Computed values

C2 Er1 Fe1 (Amm2); DFT (PBEsol) (remark: doubtful); total magnetic moment per atom: 0.7 μ_B/atom
Fe2Si (P-62m); WC; total magnetic moment per atom: 1.3 μ_B/atom
Mg6MnO8 (Fm-3m), +1% uniaxial strain along [001], other dimensions held; BEEF-vdW; total magnetic moment per atom: 0.2 μ_B/atom
Ni1 O1 (I4/m), using the SnO cell parameters; rev-vdW-DF2; total magnetic moment per atom: 0.8 μ_B/atom